According to rev-vdW-DF2, ZnSb₂F₈ (space group C2/m) has a calculated band gap of 4.21 eV.

According to DFT (r2SCAN), AlZr₆Ge (space group Fm-3m) has an E_form of -0.35 eV atom⁻¹.

According to DFT (r2SCAN), IrCo (space group Pmma) has a shear modulus G of 124 GPa and a Young's modulus E of 324 GPa.

At the hybrid DFT (HSE06) level, Ga8SbAs7 (space group F-43m) shows a calculated band gap of 0.91 eV.